compound  symmetry  theory  result
Li<sub>14</sub>Mn<sub>2</sub>Se<sub>9</sub>  P-3  HSE06  theoretical E<sub>g</sub>^dir 3.64 eV
La4IrSi3  Pmm2  r²SCAN  lanthanum 5d density of states at the Fermi energy per eV per lanthanum atom 0.73; lanthanum 4f density of states at the Fermi energy per eV per lanthanum atom 0.094; iridium 5d density of states at the Fermi energy per eV per iridium atom 0.45; silicon 3p density of states at the Fermi energy per eV per silicon atom 0.34
BaSrAg<sub>2</sub>  Amm2  r²SCAN  average net Bader charge per Ba atom 1.12 e; average net Bader charge per Sr atom 1.27 e; average net Bader charge per Ag atom -1.19 e
Cs<sub>2</sub>LiIn<sub>3</sub>F<sub>12</sub>  R-3m  r²SCAN  theoretical E<sub>g</sub>^dir 5.24 eV